When Ge3Sn3N8 in C2 is calculated with PET-OMat-S (machine-learned potential) (remark: without LO-TO splitting), the highest zone-center phonon is 784 cm-1.